{"compound": "aqueous [SiO(C7H4O3)(OH)2]²⁻", "system": "tetrahedral, singlet, ligand bound by 1 phenolic O; ligand, in any protonation state: salicylate", "method": "ωB97M-V/SMD//B3LYP-D4 with 12 explicit outer waters", "total intrinsic atomic orbital charge on the outer waters [e]": -0.55}
{"compound": "[Mn(C6H5O7)(OH)(H2O)4]²⁻(aq)", "system": "octahedral, sextet, ligand bound by 1 carboxyl O, protonated at alcohol O; ligand, in any protonation state: citrate", "method": "ωB97M-V/SMD//B3LYP-D4 with 12 explicit outer waters", "total intrinsic atomic orbital charge on the outer waters [e]": -0.57}